Calculated properties

Crystal, Space group, System, Method, Computed smallest valence-to-conduction band gap at the same k-point [eV]
SrPbTi2SnO8, Cm, on the lattice of SrCaTi2SnO8, SCAN0, 4.327
InGa3P3As, R3m, on the lattice of InGa3P3Sb, hybrid DFT (HSE06), 0.740
K2NaAs, F-43m, -, PBE0-1/3, 2.355
Ba2AlAsO6, Fm-3m, -, hybrid DFT (HSE06), 2.211